Computed values

crystal, space group, case, functional, remark, enthalpy relative to the CsCl-type phase [meV/atom]
TiNi, No. 166, 9 GPa, MEAM (force field), -, 446.3
CoFe, No. 166, 7.5 GPa, PBE+D2, doubtful: it includes the strain energy of another functional's geometry, 92.17
WRe, R-3m, at 16 GPa, EAM (force field), -, -189.2